Calculated properties

At the r2SCAN meta-GGA level, Rh5Ta3 (space group Cmmm, orthorhombic) shows a nearest neighbours (Ta–Rh) of 2.64 Å.
At the r²SCAN+rVV10 level, MgCaSe2 (space group Cmcm, orthorhombic) shows a formation energy of -1.81 eV/atom.
At the r2SCAN meta-GGA level, Cs2TeOF4 (space group Cmcm, orthorhombic) shows a hole mass (along a) of 7.3 m_e and a hole mass (along c) of 23 m_e.
At the r²SCAN+rVV10 level, InSrAs (space group Pnma, orthorhombic) shows a quadrupole coupling size (In) of 224 MHz, a highest NQR line (In) of 36.4 MHz, a field gradient Vzz (As) of 16.7 ×10²¹ V/m², a field gradient's asymmetry (As) of 0.45, a quadrupole coupling size (As) of 126 MHz and a highest NQR line (As) of 64.9 MHz.
At the r2SCAN meta-GGA level, YbTa2B6 (space group P6/mmm) shows a plasma frequency of 2.98 eV, a rms Fermi velocity of 3.49 ×10⁵ m/s, a resistivity times mean free path of 22.7 ×10⁻¹⁶ Ω m², a lowest plasma frequency of 2.45 eV, a highest plasma frequency of 3.21 eV and a resistivity times mean free path along best axis of 20.3 ×10⁻¹⁶ Ω m².
According to r2SCAN meta-GGA, Al5Yb7Ge8 (space group C2/m, monoclinic) has a theoretical band gap of 0.00 eV.
At the r²SCAN+rVV10 level, ThKRbBr6 (space group P-31c, trigonal) shows a mean Bader basin volume (Rb) of 29.6 Å³, a mean Bader basin volume (K) of 22.3 Å³, a mean Bader basin volume (Th) of 21.2 Å³ and a mean Bader basin volume (Br) of 45.3 Å³.
According to r2SCAN meta-GGA, GaZn4Ti5 (space group P4/mmm, tetragonal) has a shear modulus of 70.1 GPa, a Young's modulus of 175 GPa, a Poisson ratio of 0.25, a density of 6.15 g/cm³, a hydrostatic bulk modulus of 117 GPa and a universal anisotropy index of 1.0.
According to r2SCAN meta-GGA, GaCuPdLa (space group R3m, rhombohedral) has an absorption of a small sphere in water (400 to 700 nm) of 24 μm²/μm³ and an absorption of a small sphere in water (700 to 1350 nm) of 5.2 μm²/μm³.
According to r2SCAN meta-GGA, CuPd6Sc5 (space group Immm, orthorhombic) has an absorption of a small sphere in water (400 to 700 nm) of 27 μm²/μm³ and an absorption of a small sphere in water (700 to 1350 nm) of 6.1 μm²/μm³.
According to r2SCAN meta-GGA, Y2Ga2GeSi (space group Amm2) has a wavelength (dip in reflectance) of 560 nm and a reflectance (dip in reflectance) of 55 %.
At the r2SCAN meta-GGA level, Zn2Au2Y3Si4 (space group Immm, orthorhombic) shows a mean Bader basin volume (Y) of 16.1 Å³, a mean Bader basin volume (Au) of 21.2 Å³, a mean Bader basin volume (Zn) of 19.3 Å³ and a mean Bader basin volume (Si) of 19.9 Å³.
At the r²SCAN+rVV10 level, ordered Ba0.25Ca0.75S (space group P4/mmm, tetragonal) shows an electron mass (in the ab plane) of 0.33 m_e and an electron mass (along c) of 1.8 m_e.
According to r²SCAN+rVV10, Rb2OsO2Br4 (space group I4/mmm) has an electron density of states mass of 2.4 m_e, an effective density of conduction states at 300 K of 9.1e+19 per cm³, a distance to the next conduction band of 0.10 eV, a hole mass of 2.3 m_e, a hole density of states mass of 5.5 m_e and an effective density of valence states at 300 K of 3.2e+20 per cm³.
According to r2SCAN meta-GGA, Al3SrGe (space group I4mm, tetragonal) has a unscreened plasma energy of free electrons of 5.05 eV, a least unscreened plasma energy over polarisations of 3.58 eV, a lowest plasmon of 13.40 eV, a sunlight absorbed by an opaque piece of 41 %, a daylight through a 10 nm film of 16 % and a width of hyperbolic range of 0.00 eV.
According to r2SCAN meta-GGA, La8Si5As (space group I-4, tetragonal) has a colour CIELAB (L*) of 72, a colour CIELAB (a*) of 0.00, a colour CIELAB (b*) of -1 and a colour CIELAB (C*) of 1.